Computed values

zinc antimonite (ZnSb$_2$O$_4$) [#135], $\mathrm{Al_{Zn}}$, 1/4 substitution by GGA-PBE => substitution energy -2.67 eV
Sn2GeSi3N8 [Imm2], Ga substituting for Si (4-fold site), 1 in 6 by GGA-PBE => substitution energy 1.68 eV
Be4HfTi3Si4 [P2/m], Ta substituting for Ti (site 3 of 3), 1 in 6 by GGA-PBEsol => substitution energy 0.57 eV
MgAg$_2$Al [#225], $\mathrm{Pd_{Ag}}$, 1/16 substitution by r²SCAN (remark: doubtful: it includes the strain energy of another functional's geometry) => substitution energy -1.56 eV
cubic zirconium(III) nitride, $\mathrm{P_{N}}$, 1/16 substitution by r²SCAN => substitution energy 3.18 eV
SrAlSi [P-6m2], In substituting for Al, 1 in 8 by LAK (remark: doubtful: it includes the strain energy of another functional's geometry) => substitution energy 0.33 eV
W4Se7Te [P3m1], Sb substituting for Se (site 2 of 7), 1 in 28 by PET-OMat-S+D3(BJ) (machine-learned potential) => substitution energy 1.61 eV
VSSe [#186], $\mathrm{As_{S}}$, 1/8 substitution by LDA (remark: doubtful: it includes the strain energy of another functional's geometry) => substitution energy 1.68 eV
TiNbH$_4$ [#166], $\mathrm{Zr_{Ti}}$, 1/4 substitution by PET-OMat-S (machine-learned potential) => substitution energy -0.13 eV
ordered Ga$_{0.8}$Al$_{0.2}$Sb [#8], $\mathrm{P_{Sb}}$ (site 1 of 5), 1/15 substitution by SCAN (remark: doubtful: it includes the strain energy of another functional's geometry) => substitution energy -0.37 eV
Au$_2$InGa$_2$ [#194], $\mathrm{Al_{In}}$, 1/6 substitution by r²SCAN => substitution energy -0.05 eV
CsICl2 [R-3m], S substituting for I, 1 in 8 by MS2 (remark: doubtful: it includes the strain energy of another functional's geometry) => substitution energy 2.02 eV